{"formula": "D019 WIr3", "sg": "P63/mmc", "case": "(10-11) surface, 12.9 Å film", "xc": "DFT-LDA", "work function [eV]": 4.92}
{"formula": "Cu2HgSiSSe3", "sg": "Cm", "case": "(010) surface, 8.0 Å film", "xc": "r2SCAN meta-GGA", "CBM depth below vacuum [eV]": 4.41}
{"formula": "In6N3PAs2", "sg": "P31m", "case": "(10-10) face, t_film = 5.8 Å", "xc": "HSE06 hybrid DFT", "theoretical minimum direct band gap [eV]": 1.333}
{"formula": "CaMg3 intermetallic", "sg": "P63/mmc", "xc": "MS-PBEl", "remark": "doubtful: it includes the strain energy of another functional's geometry", "ΔH_f [eV per atom]": -0.03}